{"compound": "Sc2Co2Al", "space_group": "Immm", "system": "(112) surface", "method": "DFT-r2SCAN", "electron work function [eV]": 3.89}
{"compound": "V2HoCaO6", "space_group": "P21", "method": "r²SCAN+U", "ρ [g/cm³]": 6.11, "decomposition energy ΔE_d (compound minus competing phases) [meV atom⁻¹]": -11}
{"compound": "MgAg2GeSe4", "space_group": "I-4", "system": "temperature: 300", "method": "DFT-PBEsol", "κ_L in the highest-conductivity direction (BTE, PBEsol, 300 K) [W m-1 K-1]": 0.61, "orientation-averaged κ_ph at 300 K with all elements monoisotopic, from PBEsol Boltzmann transport [W m-1 K-1]": 0.58, "proportion of heat-carrying phonon scattering caused by 4-phonon interactions at 300 K (Peierls-Boltzmann equation, DFT-PBEsol) [%]": 31.6, "Λ_50 (PBEsol phonon BTE, 300 K) [nm]": 9.9, "a-axis lattice thermal conductivity at 300 K (BTE, PBEsol) [W m-1 K-1]": 0.61, "κ_L along b at 300 K (BTE, PBEsol) [W m-1 K-1]": 0.61}
{"compound": "Ni7SbAs2", "space_group": "I4/mmm", "method": "DFT-r2SCAN", "ρ [g/cm³]": 8.75, "decomposition energy ΔE_d (compound minus competing phases) [meV atom⁻¹]": 20, "atomization energy per atom [eV atom⁻¹]": 4.27, "density of states at the Fermi level [per eV per atom]": 0.66}
{"compound": "wolframite-type indium orthotantalate", "system": "temperature: 300, mass of: In, mass: 45.0", "method": "Boltzmann equation in r²SCAN, with In's mass set to 45", "directionally averaged κ_L at 300 K from the r2SCAN phonon BTE with one element's mass altered [W m-1 K-1]": 12.32, "r2SCAN Boltzmann-transport lattice thermal conductivity κ_l along the best-conducting direction at 300 K after mass substitution on one element [W m-1 K-1]": 15.79, "r2SCAN BTE phonon thermal conductivity κ_ph in the direction of poorest heat conduction at 300 K, with one element assigned a different mass [W m-1 K-1]": 9.07, "ratio of κ_ph along the most conductive direction to that along the least conductive at 300 K with one element assigned a different mass (Boltzmann transport, r²SCAN meta-GGA)": 1.74, "mean phonon thermal conductivity of the isotopically pure crystal at 300 K from the Boltzmann transport equation in r2SCAN, with the mass of one element altered [W m-1 K-1]": 12.33, "average frequency-normalised phonon broadening at 300 K from Boltzmann transport in r2SCAN with a modified mass for one element [%]": 1.35}
{"compound": "spinel Rh2MgO4", "method": "DFT-r2SCAN", "r2SCAN electron-phonon coupling constant λ at a doping of 0.05 electrons per atom": 0.434, "ω_log (r2SCAN, electron doping of 0.05 e/atom) [meV]": 40.0, "superconducting T_c from an anisotropic r2SCAN calculation with 0.05 extra electrons/atom [K]": 2.7, "superconducting critical temperature T_c with 0.05 added electrons per atom in r2SCAN [K]": 2.7}
{"compound": "SnAl2ZnP4", "space_group": "I-42m", "method": "DFT-HSE06", "minimum vertical separation between the two lowest conduction bands near the CBM (HSE06, up to 5 eV) [eV]": 0.09}
{"compound": "RhThSi3", "space_group": "I4mm", "method": "r²SCAN, from the optical spectrum", "plasma frequency ω_p of the free electrons [eV]": 3.98}
{"compound": "Zn3Cu7Li2", "space_group": "Fmmm", "method": "DFT-r2SCAN", "width of the hyperbolic energy window [eV]": 0.00, "C*": 21, "L* value": 92, "color coordinate a*": -1, "b*": 21, "minimum plasma energy over polarizations [eV]": 7.46}
{"compound": "hexagonal dilithium peroxide", "method": "r²SCANh", "magnetic moment [μ_B/atom]": 0.00}
{"compound": "Ga2Co3Ta", "space_group": "P-3m1", "method": "DFT-r2SCAN", "atomic volume [A^3/atom]": 12.5}
{"compound": "Rb2Mg2Te3", "space_group": "Pnma", "system": "temperature: 300", "method": "Boltzmann equation in r²SCAN+rVV10", "average κ_lat (r2SCAN+vdW, 300 K) [W m-1 K-1]": 0.484, "smallest eigenvalue of the κ_L tensor at 300 K (r2SCAN-BTE) [W m-1 K-1]": 0.40, "κ_L anisotropy (max/min) at 300 K from the r²SCAN phonon BTE": 1.40, "mean relative phonon linewidth at 300 K (BTE, r2SCAN) [%]": 5.26, "relative coherence contribution to the lattice thermal conductivity at 300 K (BTE, r2SCAN) [%]": 29.83}